Simulation summary

| formula | case | method | remark | result |
|---|---|---|---|---|
| amorphous Al<sub>2</sub>O<sub>3</sub> with 7.2 OH/nm² | bis(tert-butylimido)bis(dimethylamido)molybdenum adsorbed on a full inhibitor layer of ethanol (bound by EtOH + OH* → C2H5O* + H2O; 5.4 per nm²), 1.11 nm² supercell | transition-state theory on optB88-vdW//r²SCAN+rVV10 | not checked against measurements; crowded by its periodic images; one patch of a glass that a learned potential made; the slab has a lower form; with estimated vibrations | Arrhenius activation energy of molecular desorption (250 °C) 1.09 eV; log10 of the rate constant of molecular desorption in s⁻¹ (150 °C) 6.7; log10 of the rate constant of molecular desorption in s⁻¹ (250 °C) 9.2; log10 of the rate constant of molecular desorption in s⁻¹ (350 °C) 10.9 |
| amorphous HfO2 with 6.7 OH per nm² | bis(ethylcyclopentadienyl)ruthenium adsorbed on a full inhibitor layer of ethanol (bound by EtOH + OH* → C2H5O* + H2O; 5.9 per nm²), 1.19 nm² cell | transition-state theory on ωB97M-V//r²SCAN+rVV10 | not checked against measurements; one patch of a glass that a learned potential made; with estimated vibrations | Arrhenius activation energy of molecular desorption (250 °C) 0.80 eV; log10 of the rate constant of molecular desorption in s⁻¹ (150 °C) 8.6; log10 of the rate constant of molecular desorption in s⁻¹ (250 °C) 10.5; log10 of the rate constant of molecular desorption in s⁻¹ (350 °C) 11.7 |
| methylated amorphous SiO<sub>2</sub> with 2.8 Si-CH<sub>3</sub>/nm² and 1.4 OH/nm² (model of SiOCH) | tetraisopropoxohafnium adsorbed, 1.45 nm² supercell | transition-state theory on rev-vdW-DF2//r²SCAN+rVV10 | not checked against measurements; one patch of a glass that a learned potential made; the slab may have a lower form | Arrhenius activation energy of molecular desorption (250 °C) 1.06 eV; log10 of the rate constant of molecular desorption in s⁻¹ (150 °C) 9.4; log10 of the rate constant of molecular desorption in s⁻¹ (250 °C) 11.8 |
| pristine Ru(0001) | isopropoxodimethylaluminium adsorbed, 1.01 nm² supercell | transition-state theory on rev-vdW-DF2//r²SCAN+rVV10 | this method missed its lab check on desorption | Arrhenius activation energy of molecular desorption (250 °C) 2.00 eV; log10 of the rate constant of molecular desorption in s⁻¹ (150 °C) -3.9; log10 of the rate constant of molecular desorption in s⁻¹ (250 °C) 0.7; log10 of the rate constant of molecular desorption in s⁻¹ (350 °C) 3.7; log10 of the rate constant of molecular desorption in s⁻¹ (450 °C) 5.9 |
| β-Si3N4(0001) with 6.0 Si-H and 6.0 NH per nm² | RuO4 adsorbed, 1.50 nm² cell | transition-state theory on r²SCAN+rVV10 | not checked against measurements; an electron probably moves on adsorption | Arrhenius activation energy of molecular desorption (250 °C) 0.45 eV; log10 of the prefactor of molecular desorption in s⁻¹ (250 °C) 15.1; log10 of the rate constant of molecular desorption in s⁻¹ (150 °C) 9.8; log10 of the rate constant of molecular desorption in s⁻¹ (250 °C) 10.8; log10 of the rate constant of molecular desorption in s⁻¹ (350 °C) 11.5; log10 of the rate constant of molecular desorption in s⁻¹ (450 °C) 11.9 |
| pristine W(110) | MoCl5 adsorbed on a full inhibitor layer of ethanol (bound by EtOH → C2H5O* + ½ H2; 6.7 per nm²), 1.48 nm² supercell | transition-state theory on r²SCAN+rVV10 | not checked against measurements; each molecule is taken to wait as the bound ion; the adsorbed precursor is ionized, so this holds only at about one per cell; with estimated vibrations | Arrhenius activation energy of molecular desorption (400 °C) 2.00 eV; log10 of the prefactor of molecular desorption in s⁻¹ (400 °C) 16.8; log10 of the rate constant of molecular desorption in s⁻¹ (250 °C) -2.5; log10 of the rate constant of molecular desorption in s⁻¹ (400 °C) 1.9; log10 of the rate constant of molecular desorption in s⁻¹ (550 °C) 4.6 |
| bare (100) face of TiN | WCl5 adsorbed, 1.16 nm² supercell | transition-state theory on rev-vdW-DF2//r²SCAN+rVV10 | not checked against measurements | Arrhenius activation energy of molecular desorption (250 °C) 5.06 eV; log10 of the rate constant of molecular desorption in s⁻¹ (150 °C) -40.9; log10 of the rate constant of molecular desorption in s⁻¹ (250 °C) -29.3; log10 of the rate constant of molecular desorption in s⁻¹ (350 °C) -21.5; log10 of the rate constant of molecular desorption in s⁻¹ (450 °C) -15.9 |